Simulation summary

Formula & Space group & Theory & Average volume per atom [Å³/atom] \\
\hline
MgTiRhTl & F-43m & optB88-vdW & 17 \\